DD-PBE0 on HSE06 geometries predicts that a defect pair of Y replacing Hf and C replacing O in monoclinic hafnium dioxide [P2₁/c] (charge +2, spin 1/2, on the O site with 3 Hf at a mean 2.08 Å, about C1 symmetry, nucleus: Hf with 6 O at 2.06 to 2.22 Å and 1 C at 2.30 Å, 2.3 Å from the atom with the most spin) (remark: the isotropic part lacks core polarization) has a ¹⁷⁷Hf Fermi contact hyperfine interaction of 39.3 MHz and an axial part (A∥ − A_iso)/2 of the ¹⁷⁷Hf hyperfine tensor of 11.7 MHz.